Computed values

rock-salt HfN, Ga_Hf defect, 1 out of 16 by r2SCAN-L -> density of states within about 0.4 eV of the Fermi level 0.304 states/eV per atom
TaMoS2Te2 (#6) by DFT (LDA) -> density of states within about 0.4 eV of the Fermi level 0.581 states/eV per atom
Fe13Ir3 (#123), V_Ir⁰ defect (site 2 of 3), calculated in a cell of 32 atoms by DFT (r2SCAN) -> density of states within about 0.4 eV of the Fermi level 0.606 states/eV per atom, spin polarisation near the Fermi level -44.86 %, net spin moment of the cell 77.04 μB, largest spin moment on one atom 3.076 μB
MgZrCo4 (#216) by DFT (r2SCAN) -> density of states within about 0.4 eV of the Fermi level 0.906 states/eV per atom, spin polarisation near the Fermi level -48.42 %, largest spin moment on one atom 1.642 μB
Pt2CuZn (#123), V_Pt⁰ defect, calculated in a cell of 32 atoms by DFT-PBEsol -> density of states within about 0.4 eV of the Fermi level 0.563 states/eV per atom
Ba2Nb5O9 (P4/mmm), In substituting for Nb (5-fold site), 1 in 10 by DFT-PBEsol -> density of states within about 0.4 eV of the Fermi level 0.220 states/eV per atom
Tl4In3GaC6 (#6) by DFT (r2SCAN) -> density of states within about 0.4 eV of the Fermi level 0.117 states/eV per atom
Ti5Si3O (P63/mcm), Zr substituting for Ti (8-fold site), 10% Zr by r2SCAN+D3(BJ)-ATM -> density of states within about 0.4 eV of the Fermi level 0.510 states/eV per atom
Al4N2PAs (P3m1), C substituting for As, 1 in 4 by DFT-PBEsol -> density of states within about 0.4 eV of the Fermi level 0.098 states/eV per atom
Ni7Sn8 (#10) by SOGGA -> density of states within about 0.4 eV of the Fermi level 0.427 states/eV per atom
Hf2Zr3C2N3 (#8), V_C⁰ defect (next to 6 Zr), calculated in a cell of 30 atoms by hybrid DFT (HSE06) -> density of states within about 0.4 eV of the Fermi level 0.244 states/eV per atom
B20 NiSi, Ti_Ni defect, 1 out of 16 by DFT-PBEsol (remark: doubtful: the average over energy may be far from the value at the Fermi level itself, and can even change the other way) -> density of states within about 0.4 eV of the Fermi level 0.334 states/eV per atom
VNbO4 (#187), v_Nb⁰ defect, calculated in a cell of 24 atoms by optB88-vdW -> density of states within about 0.4 eV of the Fermi level 0.462 states/eV per atom, spin polarisation near the Fermi level -12.89 %, net spin moment of the cell 3.009 μB, largest spin moment on one atom 0.723 μB
WAl5 (#182) by LDA+SOC -> density of states within about 0.4 eV of the Fermi level 0.175 states/eV per atom
Nb5Ga3 (I4/mcm) by DFT (r2SCAN) -> density of states within about 0.4 eV of the Fermi level 0.625 states/eV per atom
ZrTi5Pt4Ni2 (#6) by DFT (r2SCAN) -> density of states within about 0.4 eV of the Fermi level 0.745 states/eV per atom
VNbCSn (P-6m2), neutral Nb vacancy, 32-atom cell by DFT-PBEsol -> density of states within about 0.4 eV of the Fermi level 0.668 states/eV per atom
MnFeB2 (Amm2) by hybrid DFT (HSE06) -> density of states within about 0.4 eV of the Fermi level 0.200 states/eV per atom, spin polarisation near the Fermi level -5.87 %, largest spin moment on one atom 2.988 μB
Ba2MgZn3Ga4 (P-4m2), neutral Ga vacancy (site 1 of 3), 30-atom cell by DFT (LDA) -> density of states within about 0.4 eV of the Fermi level 0.513 states/eV per atom
Ca2CoNaN (#123) by AM05 -> density of states within about 0.4 eV of the Fermi level 0.532 states/eV per atom
TiTa6Nb2 (#164), Mn_Nb defect, 1 out of 8 by HISS -> density of states within about 0.4 eV of the Fermi level 0.942 states/eV per atom
SrGa2Al (#62) by hybrid DFT (HSE06) -> density of states within about 0.4 eV of the Fermi level 0.249 states/eV per atom
LaRh6Ge4 (#187), V_Ge⁰ defect (9-fold site), calculated in a cell of 33 atoms by DFT-PBEsol -> density of states within about 0.4 eV of the Fermi level 0.571 states/eV per atom
Ti4Ni2P3 (Amm2) by hybrid DFT (HSE06) -> density of states within about 0.4 eV of the Fermi level 0.352 states/eV per atom